{"formula": "(100)-oriented Ba2YInSe5 surface", "sg": "Cmc2_1", "case": "terminated by a half-occupied layer of Ba2YInSe5 over Ba2YInSe5", "xc": "r²SCAN+rVV10", "energy of occupied surface states above the valence band maximum [eV]": 0.27, "direction-averaged surface stress (tensile positive) [N/m]": 0.3}